According to r2SCAN, a neutral rhodium self-interstitial in triclinic Al11LaRh [P-1] (26-atom supercell, elemental reference states) has a formation enthalpy of -0.61 eV.
According to SevenNet-l3i5 (machine-learned potential), a neutral Se-on-Te antisite (site 3 of 4) in Ge7SSe2Te4 [Cm] (42-atom cell, from the pure elements) has a formation enthalpy of -0.26 eV.
At the MACE-MPA-0 (machine-learned potential) level, a neutral Sn vacancy (site 1 of 3) in TiSn3S5Se3 [P1] (24-atom cell, from the pure elements) (remark: doubtful: it includes the strain energy of another functional's geometry) shows a formation enthalpy of 2.77 eV.
According to LDA, a neutral silver self-interstitial in hexagonal Ag15Pd [P-6m2] (32-atom cell, Ag-rich growth conditions) (remark: doubtful: it includes the strain energy of another functional's geometry) has a formation enthalpy of 2.53 eV.
At the PET-OMat-S (machine-learned potential) level, a neutral Ga vacancy (4-fold site) in BaPtGa3 [I4mm] (25-atom cell, from the pure elements) shows a formation enthalpy of 1.14 eV.
At the PET-OMAD-S (machine-learned potential) level, a neutral Pt vacancy (12-fold site) in Pt5InBi [P4/mmm] (28-atom cell, from the pure elements) shows a formation enthalpy of 0.60 eV.
At the HSE06 level, neutral germanium on the tin site (site 1 of 3) in tetragonal Au3Ba2GeSn4 [P-4m2] (30-atom supercell, elemental reference states) (remark: doubtful: it includes the strain energy of another functional's geometry) shows a formation enthalpy of 0.46 eV.
According to r2SCAN+D3(BJ), a neutral sulfur vacancy defect in rhombohedral LiLuS2 [R-3m] (28-atom supercell, elemental reference states) has a formation enthalpy of 5.36 eV.
At the PET-MAD-S 1.6 (machine-learned potential) level, a neutral strontium self-interstitial in tetragonal Ba4IrSr5 [I4/mmm] (30-atom supercell, elemental reference states) shows a formation enthalpy of 1.62 eV.
According to PBEsol, a neutral Ti vacancy in a sheet of GeTiTe3 (30-atom cell, from the pure elements) has a formation enthalpy of 2.56 eV.
According to r2SCAN+D3(BJ), a neutral zinc vacancy defect (site 1 of 4) in monoclinic CdS2Te3Zn4 [Cm] (30-atom supercell, elemental reference states) has a formation enthalpy of 2.79 eV.
At the HSE06 level, a neutral titanium vacancy defect (site 1 of 2) in rhombohedral CoS6Ti3 [R-3] (30-atom supercell, elemental reference states) (remark: doubtful: it includes the strain energy of another functional's geometry) shows a formation enthalpy of 2.79 eV.
At the r2SCAN level, neutral niobium on the titanium site in trigonal C6Hf4NbTi [P3m1] (48-atom supercell, elemental reference states) shows a formation enthalpy of 0.20 eV.
At the rev-vdW-DF2 level, neutral zirconium on the iridium site in orthorhombic IrPtSi2Zr2 [Pmn21] (24-atom supercell, elemental reference states) (remark: doubtful: it includes the strain energy of another functional's geometry) shows a formation enthalpy of 2.19 eV.
According to SevenNet-0 (machine-learned potential), neutral selenium on the chromium site in rhombohedral Cr3Se8 [R-3] (33-atom cell, Se-rich growth conditions) has a formation enthalpy of 0.32 eV.
According to AM05, a neutral Sb vacancy (site 2 of 3) in La4Ni3Sb8 [Fmm2] (30-atom cell, from the pure elements) (remark: doubtful: it includes the strain energy of another functional's geometry) has a formation enthalpy of 1.44 eV.